Calculated properties

amorphous In-Ga-O with In:Ga = 1:5, Ga atom (bonded to 5 O; 3.66 Å from the defect) at an O vacancy (charge 0; the missing O was bonded to 3 Ga; nearest metals Ga at 1.5 Å, Ga at 1.5 Å, Ga at 3.4 Å, Ga at 3.7 Å and Ga at 3.7 Å)
functional: LAK on r²SCAN geometries
remark: such values missed their lab check; a learned potential made the glass; includes a lasting rearrangement of the glass; the sign means little, as η is near 1
⁷¹Ga C_Q: 19.8 MHz

amorphous Ga-Zn-O with Ga:Zn = 1:1, Ga atom (bonded to 4 O; 3.91 Å from the defect) at interstitial H (charge -1; as H on metal; nearest metals Zn at 1.6 Å, Zn at 1.8 Å, Ga at 3.1 Å, Ga at 3.1 Å and Zn at 3.3 Å)
functional: r²SCAN
remark: such values missed their lab check; a learned potential made the glass; usually not the lowest form at this charge; the sign means little, as η is near 1
⁷¹Ga C_Q: 13.7 MHz
η (EFG): 0.94

amorphous In-Ga-O with In:Ga = 1:2, Ga atom (bonded to 5 O; to 4 O without the defect; 3.19 Å from the defect) at an O vacancy holding two H (charge +2; as one H on metal and a hydroxyl; the missing O was bonded to 3 Ga; nearest metals Ga at 1.8 Å, Ga at 2.3 Å, Ga at 2.7 Å, Ga at 3.0 Å and Ga at 3.0 Å)
functional: r²SCAN
remark: such values missed their lab check; a learned potential made the glass
⁷¹Ga C_Q: 18.6 MHz
η (EFG): 0.42

amorphous multicomponent oxide with In, Ga and Zn cations in a mole ratio of 3:2:1, Ga atom (bonded to 5 O; 3.75 Å from the defect) at an O vacancy holding one H (charge -1; as H on metal; the missing O was bonded to 2 In and 1 Ga; nearest metals Ga at 1.9 Å, In at 2.3 Å, In at 2.3 Å, In at 3.3 Å and In at 3.5 Å)
functional: HSE06 on r²SCAN geometries
remark: such values missed their lab check; a learned potential made the glass; it may ionize in a larger cell; metals trap two of the electrons, and in HSE06 such forms are almost never as stable as charge +1; the sign means little, as η is near 1
⁷¹Ga C_Q: 16.3 MHz